Simulation summary

Within r2SCAN, Sc4GaGe3O4 in No. 156 is found to have an elastic shear modulus of 47 GPa and a Young modulus of 123 GPa.

Within PBEsol, ScTiN2 in No. 141 is found to have an enthalpy of formation of -1.99 eV per atom.

LaLuSc2O6 in No. 26 (temperature: 300) was studied in HSE06, where its κL along the highest-κL direction (BTE, HSE06, 300 K) equals 2.17 W/(m K), its average isotopically pure lattice thermal conductivity at 300 K (BTE, HSE06) equals 1.97 W/(m K), its Γ_4ph/Γ_total of heat-carrying modes (300 K, BTE, HSE06) equals 21.0 %, its HSE06 BTE mean free path Λ50 at 50% thermal conductivity accumulation at 300 K equals 21.8 nm, its BTE-calculated a-axis lattice thermal conductivity κL at T = 300 K at the HSE06 level equals 1.69 W/(m K) and its phononic thermal conductivity κph parallel to the crystallographic b axis at 300 K from the BTE at the HSE06 level equals 2.17 W/(m K).

Nb2H3 in No. 43 was studied in r2SCAN, where its net magnetization equals 0.00 μB per atom.

Within r2SCAN, Ti3O2 in No. 167 is found to have a calculated band-gap energy of 0.00 eV.

NaBa4Be2Ti2B6O18Cl3 in No. 102 was studied in PBEsol, where its elastic shear modulus equals 28 GPa and its Young modulus equals 72 GPa.

Within PBEsol, TiW in No. 227 is found to have an elastic shear modulus of 66 GPa and a Young modulus of 179 GPa.

Within Boltzmann equation in PET-MAD, on a structure that the potential relaxed and DFT didn't, GeSi2 in No. 51 (temperature: 300) is found to have an average lattice thermal conductivity at 300 K from the Boltzmann transport equation with a machine-learned potential of 42.86 W/(m K), a lattice thermal conductivity (LTC) along the highest-LTC direction, MLFF-based BTE, 300 K of 53.65 W/(m K), a κL along the lowest-κ direction at 300 K (MLIP, BTE) of 22.74 W/(m K), a max-to-min anisotropy ratio of the phonon thermal conductivity at 300 K from BTE calculations with a machine-learned force field of 2.36, an average lattice thermal conductivity without isotope scattering at 300 K from the Boltzmann transport equation with a machine-learned interatomic potential of 47.29 W/(m K) and a mean ratio of phonon linewidth to phonon frequency at 300 K from the Boltzmann equation with MLIP force constants of 0.32 %.

GdTiNbO6 in No. 33 was studied in r2SCAN, where its theoretical density equals 6.10 g/cm3, its E_compound − E_competing phases equals 4 meV atom⁻¹ and its cohesive energy equals 6.96 eV per atom.

Within r2SCAN, Ta3C2H in No. 160 is found to have an enthalpy of formation of -0.58 eV per atom.

Within r2SCAN+U, CsTlCu2O2 in No. 31 is found to have a cell volume per atom of 22.5 Å³/atom.

Sc3ZrAu4 in No. 229 was studied in r2SCAN, where its theoretical density equals 10.75 g/cm3, its E_compound − E_competing phases equals 38 meV atom⁻¹, its cohesive energy equals 4.69 eV per atom and its D(EF) equals 0.69 per eV per atom.

Within r2SCAN, ordered Sn0.75Ge0.25 in No. 26 is found to have an enthalpy of formation of 0.04 eV per atom.

Within r2SCAN, Ti4P3S in No. 194 is found to have a cell volume per atom of 15.5 Å³/atom.

GeSi8 in No. 11 was studied in HSE06, where its net magnetization equals 0.00 μB per atom.

Within r2SCAN, Sc4BiS2 in Cmcm is found to have a signed spin polarisation of the current (majority +, minority −) of 0.00 %, a minimum plasma energy ħω_p over all directions of 1.77 eV, a largest principal value of the plasma frequency tensor of 2.42 eV, a product of bulk resistivity and electron mean free path of 35.6 10⁻¹⁶ Ω m², a ρλ along the best axis of 27.3 10⁻¹⁶ Ω m² and a resistivity scaling figure of merit ρ0 × λ (worst axis) of 51.8 10⁻¹⁶ Ω m².

Within r2SCAN, YTiRuO6 in No. 11 is found to have a calculated band-gap energy of 0.75 eV.

Ni4O5 in No. 87 was studied in r2SCAN, where its theoretical density equals 6.11 g/cm3, its E_compound − E_competing phases equals 104 meV atom⁻¹, its cohesive energy equals 4.68 eV per atom and its D(EF) equals 0.43 per eV per atom.

CuZn2GaS4 in No. 82 was studied in r2SCAN, where its net magnetization equals 0.00 μB per atom.

AgCuMgGeTe4 in No. 82 (temperature: 900, bands: hse06, carriers: electrons, doping: 19) was studied in strained cells' stresses (r2SCAN+rVV10), where its longitudinal modulus used as AMSET input equals 71 GPa.

TbNi4P2 in No. 136 was studied in r2SCAN, where its r2SCAN plasma frequency equals 2.65 eV, its electrical resistivity of a square nanowire 8 nm wide at 300 K (r2SCAN) equals 52.8 μΩ·cm, its electron-phonon resistivity at 77 K in the Ziman approximation equals 6.38 μΩ·cm, its r2SCAN Drude scattering time τ at 300 K equals 13.3 fs, its temperature coefficient of the phonon-limited resistivity at 300 K in r2SCAN equals 0.383 % per K and its resistivity anisotropy ρ_max/ρ_min (r2SCAN) equals 1.59.

Within Boltzmann equation in r2SCAN, AlAsO4 in No. 109 (temperature: 300) is found to have a r2SCAN BTE lattice thermal conductivity at 300 K, averaged over x, y and z of 26.85 W/(m K), a smallest principal value of the lattice thermal conductivity tensor at 300 K from the Boltzmann transport equation with r²SCAN of 25.02 W/(m K), a r2SCAN Boltzmann-transport lattice thermal conductivity anisotropy (highest/lowest direction) at 300 K of 1.22, a mean relative spectral width of the phonon modes at 300 K from Boltzmann transport theory at the r²SCAN level of 0.85 % and an off-diagonal share of the lattice thermal conductivity at 300 K from r2SCAN Boltzmann transport of 1.83 %.

Ti6Si2N in No. 189 was studied in PBEsol, where its enthalpy of formation equals -0.82 eV per atom.

The (0001) surface of MgIn2Te4 in No. 166 was studied in r2SCAN+rVV10, where its ionization energy equals 4.96 eV.